With r²SCAN, we obtain for NbAg<sub>3</sub>Te<sub>4</sub> in P-43m a ΔH<sub>f</sub> of -0.3 eV atom⁻¹.
With PBE, we obtain for RuMn in P6<sub>3</sub>/mmc a V/N of 13 Å3/atom.
With r2SCAN+U, we obtain for Fe<sub>3</sub>F<sub>8</sub> in P-1 a density of 3.71 g/cm3 and an E<sub>hull</sub> (compound itself excluded from the hull) of 55 meV per atom.
Calculations on K<sub>3</sub>Fe<sub>2</sub>O<sub>7</sub>P in Cm with PBE yield a maximum atomic magnetic moment μ<sub>max</sub> of 3.17 Bohr magnetons, a magnetization of 0.00 T and an E(lowest non-FM order) − E(FM) of -651 meV per magnetic atom.
With DD-r2SCANH with spin-orbit coupling, we obtain for MgSnF<sub>6</sub> (magnesium hexafluorostannate) in R-3 a computed energy band gap of 11.8 eV.
With PBE, we obtain for BaCuScTe3 in Cmcm a magnetization M of 0.0 μ_B/atom.
Calculations on HfMn4P2 in P42/mnm with r²SCAN yield a magnetization M of 0.0 μ_B/atom.
Calculations on Ag<sub>3</sub>Cs<sub>2</sub>F<sub>6</sub> in C2/m with r2SCAN+rVV10 yield a density of 5.88 g/cm3, a cohesion energy of 3.39 eV atom⁻¹ and an electronic density of states at the Fermi level N(E<sub>F</sub>) of 0.097 per eV per atom.
Calculations on HgZnF4 in Cmmm with HSE06 yield a ΔH<sub>f</sub> of -2.0 eV atom⁻¹.
With r2SCAN+rVV10, we obtain for SiCl in P-3m1 a bulk modulus B<sub>0</sub> of 26 GPa.
Calculations on CsFeMoBr6 in C2, #5 with r2SCAN+U yield a maximum atomic magnetic moment μ<sub>max</sub> of 3.61 Bohr magnetons, a magnetization of 0.00 T and an E(lowest non-FM order) − E(FM) of -1 meV per magnetic atom.
With r2SCAN+rVV10, we obtain for AgTlS in Cmcm a density of 7.60 g/cm3, an E<sub>hull</sub> (compound itself excluded from the hull) of 51 meV per atom and a cohesion energy of 3.10 eV atom⁻¹.
With r2SCAN+rVV10, we obtain for Sr<sub>2</sub>(ClO<sub>4</sub>)<sub>4</sub>·5H<sub>2</sub>O in C2 a computed E<sub>g</sub> (direct) of 6.34 eV.
Calculations on Pt<sub>2</sub>NiCoMn<sub>4</sub> in P4/mmm with r²SCAN yield a density of 10.99 g/cm3, a cohesion energy of 4.68 eV atom⁻¹ and an electronic density of states at the Fermi level N(E<sub>F</sub>) of 0.17 per eV per atom.
With r2SCAN+U, we obtain for Fe<sub>2</sub>RbOF<sub>5</sub> in Imma a ΔH<sub>f</sub> of -2.5 eV atom⁻¹.
With r²SCAN, we obtain for GeTa2Te4 in P21/c a density of 8.04 g/cm3, an E<sub>hull</sub> (compound itself excluded from the hull) of -64 meV per atom, a cohesion energy of 4.55 eV atom⁻¹ and an electronic density of states at the Fermi level N(E<sub>F</sub>) of 0.03 per eV per atom.
Calculations on delafossite CuGaO2 in R-3m (no spin) with r²SCAN yield a G-modulus of 66 GPa and a tensile modulus of 176 GPa.
With r²SCAN, we obtain for Be<sub>2</sub>Ta<sub>6</sub>Sc<sub>2</sub>C<sub>9</sub> in R-3m a ΔH<sub>f</sub> of -0.7 eV atom⁻¹.
Calculations on MnAg<sub>2</sub>O<sub>4</sub>Cl in P4/nmm with HSE06 yield a computed E<sub>g</sub> (direct) of 0.73 eV.
With r²SCAN, we obtain for α-AgSbS2 in C2/c a density of 5.02 g/cm3, an E<sub>hull</sub> (compound itself excluded from the hull) of -10 meV per atom and a cohesion energy of 3.09 eV atom⁻¹. In the lab, AgSbS2 (C2/c) shows a density of 5.29 g/cm³ (miargyrite, calculated from X-ray cell).
Calculations on IrYbSb in Pnma with r²SCAN yield a magnetization M of 0.1 μ_B/atom.
With HSE06, we obtain for LaSnSbO6 in P312 a computed E<sub>g</sub> (direct) of 5.18 eV.
Calculations on CrK<sub>2</sub>S<sub>2</sub> in Immm with PBE yield a V/N of 26 Å3/atom.
Calculations on Co<sub>2</sub>CsF<sub>7</sub> in P4/mbm with r²SCAN yield a density of 4.31 g/cm3, an E<sub>hull</sub> (compound itself excluded from the hull) of 25 meV per atom and a cohesion energy of 3.98 eV atom⁻¹.